crystal; space group; case; method; calculated largest gap near E_F [eV]; calculated ε(lowest unoccupied) − ε(highest occupied) [eV]
germanium monoxide; -; two-dimensional crystal; hybrid DFT (HSE06); 3.705; 3.705
InGaPSb; P3m1; Sn substituting for P, 1 in 9; r2SCAN+rVV10; 0.357; 0.000